Computed values

LDA gives Lu2PtAl3 (R-3m, No. 166) an atomic volume of 17.6 Å³/atom.
PBEsol predicts that Ba3SSe2 (Immm, No. 71) has an atomic volume of 34.1 Å³/atom.
LDA gives V2Mn (I4/mmm, No. 139) (biaxial ε_∥ = -1.5%, (110) plane) an atomic volume of 11.5 Å³/atom.
r²SCAN predicts that Na2AgCl3 (Immm, No. 71) (biaxial ε_∥ = -2%, (001) plane) has an atomic volume of 21.3 Å³/atom.
MS1 gives Mg2Rh (P-3m1, No. 164) an atomic volume of 16.4 Å³/atom.
r²SCAN gives CaMg3Se4 (Cm) an atomic volume of 28.4 Å³/atom.
LDA gives PdNiSn4 (P4/mmm) an atomic volume of 20.7 Å³/atom.
MACE-MPA-0 (machine-learned potential) predicts that Ca3ZnO4 (I4/mmm, No. 139) has an atomic volume of 13.1 Å³/atom.
r2SCAN+rVV10 gives CuGa3P2Se2 (P-4m2, No. 115) an atomic volume of 20.8 Å³/atom.
TM gives Cs3TlIn2O6 (C2/m) an atomic volume of 17.4 Å³/atom.
PBEsol gives ordered MgS0.5Te0.5 (R3m, No. 160) (biaxial ε_∥ = +4.5%, (0001) plane) an atomic volume of 29.0 Å³/atom.
HSEsol+SOC gives Sr4CaO5 (I4/m) an atomic volume of 16.0 Å³/atom.
r²SCAN gives SrBaSi (P42/mmc, No. 131) an atomic volume of 40.1 Å³/atom.
r²SCAN gives stannite-type copper zinc germanium sulfide an atomic volume of 18.5 Å³/atom.
r²SCAN gives Fr2PdH6 (Fm-3m, No. 225) (pressurized to 3 GPa) an atomic volume of 18.3 Å³/atom.
HSE06 gives GaGe2Sb (I-42d) (at 6 GPa) an atomic volume of 24.0 Å³/atom.
HSE06 gives Cs3Au2Br (Immm) (at 4 GPa) an atomic volume of 38.2 Å³/atom.
N12 predicts that ordered Ga0.5Al0.5N (R3m, No. 160) has an atomic volume of 10.7 Å³/atom.
PBEsol gives LaY3Co4 (Imm2) an atomic volume of 20.1 Å³/atom.
r²SCAN predicts that YPt2Al (R-3m) has an atomic volume of 19.1 Å³/atom.
rVV10 predicts that I4BrF3 (Imm2) has an atomic volume of 29.8 Å³/atom.
r²SCAN gives Ca2Pt2Cd (C2/m, No. 12) an atomic volume of 22.3 Å³/atom.
PBEsol gives Ca2Pd3Sn2 (R3m, No. 160) an atomic volume of 20.8 Å³/atom.
r²SCAN gives CaMg2Ga2N4 (Cm, No. 8) an atomic volume of 12.5 Å³/atom.